EV93 predicts that the (100) surface of ZrTaN3 (Pnma) (5.7 Å film) has a theoretical Eg (direct) of 1.487 eV.

SevenNet-0 (machine-learned potential) gives Zn(Mg)^× (site 2 of 2) in AlMg6Zn (P3m1, no. 156) (72-atom cell, chemical potentials of the pure elements) a formation energy E_f of -0.03 eV.

GGA-PBEsol predicts that NbCo2Ga (Fm-3m) has a unit-cell parameter a of 5.878 Å, a mass per unit volume of 9.174 g/cm3, an average nearest-neighbour interatomic distance of 2.545 Å and a Nb–neighbour distance averaged over the 8 closest atoms of 2.545 Å. When it is measured, a = 5.95 Å (L2_1).

r²SCAN gives a (010)-oriented surface of F2H3K5 (C2/m, no. 12) (d_slab = 3.8 Å) an EA of 0.37 eV.

SevenNet-l3i5 (machine-learned potential) gives CdGeS4Tl2 (I-42m, no. 121) an atomic volume of 26.3 Å^3/atom.

r²SCAN predicts that a (100)-oriented surface of Al2La3Sn2 (Immm, no. 71) (d_slab = 11.0 Å) has an electronic density of states near the Fermi level (within about 0.2 eV) of 0.874 states/eV per atom.

PBEsol+DMFT gives a (110)-oriented surface of OsP4Ru (P2/m, no. 10) (d_slab = 5.0 Å) a largest lasting magnetic moment of any d shell in the paramagnetic regime of 0.041 Bohr magnetons and a maximum short-time (τ = 0) d-shell moment of 1.440 Bohr magnetons.

HSE gives Pt2S2Se5TeZr2 (Pm, no. 6) a theoretical Eg of 0.00 eV.

PBEsol+DMFT predicts that a thin (110)-oriented layer of Ni2W (film thickness ~11 Å, {111}-oriented with respect to the parent cubic axes) has a largest lasting magnetic moment of any d shell in the paramagnetic regime of 0.064 Bohr magnetons, a maximum short-time (τ = 0) d-shell moment of 1.055 Bohr magnetons and an effective mass enhancement of 1.204.

GGA-PBEsol predicts that Cs2PdS2 (Immm) has a lowest optical phonon frequency at Γ (imaginary shown as negative) of 46.66 1/cm.

PET-OMat-S (machine-learned potential) predicts that Al3Cu4InLa3 (R3m, no. 160) has a modulus of rigidity (Hill average) of 27.91 GPa, an aggregate Young's modulus Y (VRH) of 74.02 GPa, a max. Γ phonon freq. (computed cell) of 327.5 1/cm, an E_mix (ref. La3Cu4Al4 and La3Cu4In4, both I-43m) of 2.076 meV per atom, a Poisson's ratio νH in the Hill approximation of 0.326 and a speed of sound (longitudinal, polycrystalline) of 4.199 km/s.

HISS gives Ga2MgTe4 (R-3m, no. 166) a theoretical Eg of 0.99 eV.

rVV10 gives a freestanding sheet of PdTa2Te6 (C2/m, no. 12) (N = 2 layers) a cleavage energy of 0.47 J m⁻².

r²SCAN predicts that BaZrAs2O8 (C2/m) has a theoretical largest spacing between adjacent energy levels near the Fermi level of 4.505 eV and a theoretical energy gap between occupied and unoccupied states of 4.505 eV.

HISS+SOC predicts that a (11-20)-oriented surface of BaF6Ti (R-3m, no. 166) (d_slab = 14.8 Å) has an EA of 3.80 eV.

r²SCAN gives 4H-SiC (P63mc) a theoretical Eg of 2.61 eV. Experiment gives SiC (P63mc) a band gap of 3.26 eV (4H, indirect).